First-principles data

crystal	space group	system	theory	remark	result
Ag3TeS3	P21/m	-	PET-OMat-S (machine-learned potential)	-	frequency of the lowest Γ-point optical mode (negative values denote imaginary frequencies) 15.96 cm⁻¹
CuNiRuTa	Pmmm, no. 47	-	vdW-DF-cx	-	N(E) within ~0.4 eV of E_F 0.351 states/eV per atom
Hg₂ZnSSe₂	Cmc2₁, no. 36	-	N12	-	B_0 54 GPa
InZnY₂ (110) surface	P4/mmm, no. 123	5.1 Å film	DFT-PBEsol	-	electron work function 3.5 eV
Ta₃B₂As	P6₃/mmc, no. 194	neutral B on the As site, 36-atom cell, from the pure elements	DFT-PBEsol	-	formation enthalpy 1.7 eV
In₃MoZr₄	P4/mmm, no. 123	-	DFT-r2SCAN	-	unit-cell edge length a 3.373 Å; unit cell dimension c 15.06 Å
Zn₆SeTe₅	Cm, no. 8	-	DFT-r2SCAN	-	unit-cell edge length a 15.85 Å; b lattice parameter 4.267 Å; unit cell dimension c 10.18 Å
Nb3Mo	Fmmm	-	PET-OMAD-S (machine-learned potential)	-	mean atomic volume 17 A^3/atom
Co₃Ta	P6₃/mmc, no. 194	-	DFT-HSE06	-	N(E) within ~0.2 eV of E_F 0.521 states/eV per atom
TiNb2	Cmcm	(001) surface, 11.9 Å film	vdW-DF3-opt1	-	theoretical energy gap 0.0 eV
Ag₂B₂S₃Se	C2, no. 5	As dopant on a S site (site 2 of 2), 1 in 12	DFT-HSE06	doubtful: it includes the strain energy of another functional's geometry	substitutional energy 1.7 eV
CaZrP2	R-3m	Sc substituting for Zr, 1 in 7	rev-vdW-DF2	doubtful: it includes the strain energy of another functional's geometry	substitutional energy 0.3 eV